First-principles data

Formula & Space group & Case & Functional & Remark & Result \\
\hline
Mo2MnMgN4 & P2/c & evaluated at temperature T = 600 K & DFT-r2SCAN & - & median vg of heat-carrying phonons along the direction of lowest κ 3.4 km/s; median phonon scattering time for heat-carrying modes in the direction of poorest heat conduction 3.2 ps \\
AlGaO3 & Pna2_1 & - & DFT-r2SCAN & signs depend on the cell's orientation & r51^el -0.05 pm/V; r23^el 0.08 pm/V; r33^el -0.19 pm/V; r42^el 0.08 pm/V; r13^el -0.05 pm/V \\
ordered In2Se0.5S2.5 & Pmmn & - & r²SCAN+rVV10 & has imaginary modes; without LO-TO splitting & highest-frequency Γ mode without LO–TO splitting 386 1/cm \\
pyrite FeS2 & - & - & r²SCAN+SOC & The undoped crystal's own electrons and holes change the coefficient by 10 μV/K or more up to 10¹⁸ per cm³ at 600 K and up to 10²⁰ at 900 K, and the second set's often at heavier doping and lower temperature too. Those values, of which some even have their sign reversed, hang on the gap, and on giving electrons and holes the same relaxation time. r2SCAN usually makes a gap too narrow; The holes are so heavy that they may hop rather than move in bands, which the calculation assumes & carrier concentration n = p in the undoped material at 600 K 6.4e+16 cm^-3; carrier concentration n = p in the undoped material at 900 K 2.1e+18 cm^-3 \\